First-principles data

Task: estimate the DD-PBE0 on HSE06 geometries result for a nitrogen atom occupying an oxygen lattice site adjacent to a gallium atom occupying a silicon lattice site in quartz (silicon(IV) oxide) (P3₂21) (charge -1, spin 1/2, about C1 symmetry, nucleus: O with 2 Si at 1.60 to 1.62 Å, 2.68 Å from the atom with the most spin).
Answer: isotropic hyperfine parameter a for ¹⁷O -4.05 MHz, anisotropic ¹⁷O hyperfine coupling constant b (A∥ = a + 2b) -1.20 MHz, quadrupolar coupling constant χ of oxygen-17 -5.37 MHz and atomic spin population (Voronoi partitioning) 0.005 electrons

Q: What does DD-PBE0 on HSE06 geometries give for a nickel atom occupying a hafnium lattice site in monoclinic hafnium dioxide (charge -2, spin 1, about C1 symmetry, nucleus: O with 2 Hf at 1.99 to 2.01 Å and 1 Ni at 2.05 Å, 2.05 Å from the atom with the most spin)?
A: The isotropic hyperfine parameter a for ¹⁷O is -19.9 MHz, the anisotropic ¹⁷O hyperfine coupling constant b (A∥ = a + 2b) is -5.74 MHz and the atomic spin population (Voronoi partitioning) is 0.056 electrons.

Q: What does r²SCAN on HSE06 geometries give for a vacancy of O in theta-Al2O3 (C2/m) (charge +1, spin 1/2, on the O site with 3 Al at a mean 1.83 Å, about Cs symmetry, nucleus: O with 4 Al at 1.84 to 1.99 Å, 4.19 Å from the atom with the most spin) (remark: this charge is never the stable one; in a test radical the isotropic part was over 25% off the all-electron value)?
A: The isotropic hyperfine parameter a for ¹⁷O is -24.3 MHz and the anisotropic ¹⁷O hyperfine coupling constant b (A∥ = a + 2b) is -3.64 MHz.